Computed values

Task: estimate the ωB97M-V//ωB97X-D3(BJ) result for the gas-phase dissociation Zr(vinyl)Cl3 → ZrCl3 + C2H3 (remark: not checked against measurements).
Answer: bond dissociation energy at 0 K 3.39 eV

Q: What does r²SCAN+rVV10 give for wurtzite GaN with Ca on 33.3% of the cation sites and Ta on 16.7% of the cation sites (stress-free, one quasi-random Ga24Ca16Ta8N48 cell, single domain) (remark: functionals disagree widely)?
A: The clamped-ion piezoelectric constant e33 is -0.63 C/m² and the internal-strain part of the piezoelectric constant e33 is 1.98 C/m².

Task: estimate the r2SCAN result for a Ga atom (neighbours O at 1.81, 1.85 and 1.89 Å; nearest metal Ga at 2.86 Å; 1.91 Å from the defect) with the most spin in its sphere at an O vacancy (charge +1; the missing O was bonded to 2 In and 1 Ga; nearest metals Ga at 1.9 Å, In at 2.1 Å, In at 2.7 Å, Ga at 3.5 Å and Ga at 3.5 Å) in amorphous In-Ga mixed oxide with a molar In-to-Ga ratio of 1:2 (remark: not checked against measurements; a learned potential made the glass; this method's Ga and In couplings were 30 to 70% too small in two measured radicals; the isotropic part lacks core polarization; this form is never the stable one in HSE06).
Answer: isotropic ⁶⁹Ga hyperfine coupling 1261 MHz, principal ⁶⁹Ga hyperfine value (smallest in size) 1201 MHz, principal ⁶⁹Ga hyperfine value (middle in size) 1202 MHz and principal ⁶⁹Ga hyperfine value (largest in size) 1381 MHz

Q: What does RPBE//rev-vdW-DF2 give for surface decomposition of SiClF$_3$* to SiClF$_2$* + F* on the Si termination of TaSi$_2$(10-12) (remark: the saddle is mainly another motion than the bond's breaking)?
A: The energy of the transition state relative to the gas-phase reactant is 1.13 eV.

Task: estimate the transition-state theory on r²SCAN+rVV10 result for the reaction [C5H15N2Si]* + Ru(tmm)(CO)3 → [C5H15N2Si]Ru(tmm)(CO)2* + CO (Ru(tmm)(CO)3 = tricarbonyl(trimethylenemethane)ruthenium) at a full inhibitor layer of tris(dimethylamino)(methyl)silane (bound by SiMe(NMe2)3 + H* → SiC5H15N2* + C2H7N; 1.4 per nm²), less one molecule per cell, on amorphous SiO2 with 4.1 OH per nm² (1.45 nm² cell, gas at 10 Pa) (remark: not checked against measurements; an unconfirmed saddle; one patch of a glass that a learned potential made; the slab has a lower form; with estimated vibrations).
Answer: log10 of the net rate per site in s⁻¹, ignoring competing reactions (150 °C) -22.7, log10 of the net rate per site in s⁻¹, ignoring competing reactions (250 °C) -18.6 and log10 of the net rate per site in s⁻¹, ignoring competing reactions (350 °C) -15.8

Q: What does rev-vdW-DF2 give for the reaction CH3C(CH2)OH* → CH3C(CH)OH* + H* on Ru(10-11) (remark: this method missed its lab check)?
A: The activation barrier from the adsorbed reactant is 0.33 eV and the energy of the transition state relative to the gas-phase reactant is -1.42 eV.

Task: estimate the ωB97X-D3(BJ) result for gaseous Mo(EtCp)(CO)(NO)⁻ (doublet, anion of: carbonyl(ethylcyclopentadienyl)(nitrosyl)molybdenum).
Answer: zero-point energy 4.269 eV

Q: What does r²SCAN+rVV10 give for monoclinic (P21/c) ZrO2 with N on 3.12% of the anion sites and H on 3.12% of the anion sites (stress-free, Zr32O60N2H2 cell) (remark: not checked against measurements)?
A: The mean optical permittivity is 5.00.

Q: What does r²SCAN ΔSCF on r²SCAN+rVV10 geometries give for an N atom (in C2H9N2Si; bonded to 2 C and Si) of the adsorbed product of the step N-SiH(NMe2)2* + NH3 → N-SiH(NH2)(NMe2)* + HNMe2 (earlier: SiH(NMe2)3 binds at N-H and loses NMe2 as HNMe2) on β-Si$_3$N$_4$ (0001) with surface densities of 6.0 nm⁻² for NH$_2$ and 6.0 nm⁻² for NH (coverage 0.67 per nm²) (remark: its lab check passed, but had no case like this; the product may have lower forms)?
A: The core-level N 1s binding energy (from the vacuum level of the adsorbate-free surface, calibrated to one measured line) is 402.61 eV, the core-level N 1s binding-energy shift (relative to the substrate's own line) is 2.19 eV, the initial-state part of the N 1s shift (relative to the substrate's own line) is 1.28 eV and the final-state (screening) part of the N 1s shift (relative to the substrate's own line) is 0.91 eV.

Task: estimate the ωB97M(2)//PBE0-D3(BJ) result for the gas-phase reaction B(OEt)3 + HF → BF(OEt)2 + EtOH (remark: not checked against measurements; the barrier from the reactants' complex may be much higher).
Answer: activation enthalpy at 298 K (one step, from separated reactants) 70.7 kJ/mol

Task: estimate the r²SCAN+rVV10//rev-vdW-DF2 result for SiHF$_2$* dissociation to SiHF* + F* on Ni-terminated δ-Ni$_2$Si(100) (cell axes ordered b < a < c) (remark: not checked against measurements).
Answer: reaction energy (each species adsorbed separately) 0.72 eV

Q: What does RPBE//r²SCAN+rVV10 give for the reaction Al* + 3 F* + Al(CH3)3(g) → Al vacancy + AlF2(CH3)(g) + AlF(CH3)2(g) at a top Al atom (originally bonded to 5 F) on (11-20) facet of α-AlF$_3$ (1.39 nm² cell) (remark: r2SCAN+rVV10 missed its lab check on which materials etch)?
A: The overall reaction energy per atom removed is 1.81 eV.